{"formula": "Sr3In", "sg": "Pnma", "case": "(010) surface", "xc": "r2SCAN", "remark": "on (010), with the saddle 0.28 eV below the gas", "barrier to splitting gaseous N2 in r2SCAN [eV]": 0.00}
{"formula": "ScTi6Ru7", "sg": "R-3", "case": "(21-31) surface", "xc": "r2SCAN", "surface energy [J/m2]": 2.87}
{"formula": "Fe₄Si", "sg": "R3̄m", "xc": "r2SCAN", "net magnetic moment [μB/atom]": 1.94}
{"formula": "Cs₃Ga₂Mo₃Te₇", "sg": "C2/m", "xc": "r2SCAN+rVV10", "density [g/cm³]": 5.48, "energy above competing phases [meV/atom]": 62, "cohesive energy [eV/atom]": 3.63, "states at Fermi level [per eV per atom]": 0.08}
{"formula": "Zr₂SiN₄", "sg": "Fd3̄m", "xc": "r2SCANh", "calculated band gap [eV]": 0.00}
{"formula": "K₂PdAs₂S₅", "sg": "Cmcm", "xc": "r2SCAN", "volume [Å³/atom]": 26.8}
{"formula": "Hg₂CdGa₂Sn₆I₁₄Br₂Cl₈", "sg": "P1̄", "xc": "HSE06+D3", "calculated least direct gap [eV]": 2.52, "density [g/cm³]": 4.93}
{"formula": "Ti3MoN4", "sg": "Cmmm", "case": "(100) surface", "xc": "r2SCAN", "surface energy [J/m2]": 1.33}